First-principles data

At the vdW-DF3-opt2 level, tetragonal Ag₇Cu intermetallic (P4/mmm) shows a density of states within about 0.2 eV of the Fermi level of 0.275 states/eV per atom. According to r2SCAN+SOC, the (101̄0) face of hexagonal ruthenium aluminum silicide (RuAl₆Si₂) (P6̄2m) (11.7 Å film) has a density of states within about 0.2 eV of the Fermi level of 0.198 states/eV per atom. According to DFT (r2SCAN), the (001) face of orthorhombic calcium iron nitride (Ca₃FeN₃) (Cmcm) (5.0 Å film) has a density of states within about 0.2 eV of the Fermi level of 0.193 states/eV per atom, a spin polarisation near the Fermi level of 100 % and a largest spin moment on one atom of 2.134 μB. According to DFT-PBEsol, a (010) slab of ordered CaGa₁.₅Al₀.₅ (about 9 Å thick (on the ordered crystal's own axes)) has a density of states within about 0.2 eV of the Fermi level of 0.527 states/eV per atom. According to DFT (r2SCAN), orthorhombic Fe₃PtPd₂ intermetallic (Pmmm) has a density of states within about 0.2 eV of the Fermi level of 0.581 states/eV per atom, a spin polarisation near the Fermi level of -53.97 % and a largest spin moment on one atom of 3.200 μB. According to r2SCAN+SOC, LaAgCu (C2/m) has a density of states within about 0.2 eV of the Fermi level of 0.638 states/eV per atom. According to DFT (r2SCAN), the (001) face of tetragonal LaPd₄Sn₆ intermetallic (I4̄2m) (5.0 Å film) (remark: doubtful) has a density of states within about 0.2 eV of the Fermi level of 0.558 states/eV per atom. According to DFT-PBEsol, the (001) surface of Pt8In (I4/mmm) (7.9 Å film) has a density of states within about 0.2 eV of the Fermi level of 1.085 states/eV per atom. At the hybrid DFT (HSE06) level, monoclinic Zr₃NbBi intermetallic (C2/m) shows a density of states within about 0.2 eV of the Fermi level of 0.526 states/eV per atom. According to hybrid DFT (HSE06), Zr2MnRh (P4/mmm) (remark: doubtful) has a density of states within about 0.2 eV of the Fermi level of 0.245 states/eV per atom. At the DFT (LDA) level, the (10-10) surface of Nb2Ni3Si (P63/mmc) (8.3 Å film) shows a density of states within about 0.2 eV of the Fermi level of 1.306 states/eV per atom. According to hybrid DFT (HSE06), orthorhombic Sc₃CP (Cmcm) has a density of states within about 0.2 eV of the Fermi level of 0.508 states/eV per atom. At the HISS level, the (0001) face of hexagonal MnNi₃ intermetallic (P6₃/mmc) (6.1 Å film) (remark: doubtful) shows a density of states within about 0.2 eV of the Fermi level of 0.169 states/eV per atom and a spin polarisation near the Fermi level of 10.20 %. At the vdW-DF-cx level, the (110) face of tetragonal HfCu₂ intermetallic (I4/mmm) (11.5 Å film) shows a density of states within about 0.2 eV of the Fermi level of 0.477 states/eV per atom. At the hybrid DFT (HSE06) level, the (112̄0) face of hexagonal hafnium gallium tin nitride (Hf₄GaSnN₂) (P6̄m2) (4.8 Å film) shows a density of states within about 0.2 eV of the Fermi level of 0.390 states/eV per atom. According to DFT (r2SCAN), the (100) surface of Sn2HgBi2 (P-1) (17.6 Å film) has a density of states within about 0.2 eV of the Fermi level of 0.444 states/eV per atom.